Calculated properties

## OH-terminated α-cristobalite SiO2(101), 4.9 single SiOH/nm², reaction O-AlEt2* + O3 → O-AlEt(OOOEt)* (oxidant's insertion; following O-H* + AlEt3 → O-AlEt2* + C2H6; the grafted Al is bonded to one O and one OH of the surface), 1.63 nm² cell
RPBE//r2SCAN+rVV10 results
remark: not checked against measurements; a barrierless path may exist; a lower path may exist; a spin crossing wasn't calculated; an electron probably moves on adsorption; its electronic state is in doubt; one determinant describes ozone poorly; the surface has already gained unpaired spins
barrier height referenced to the adsorbed state: 0.11 eV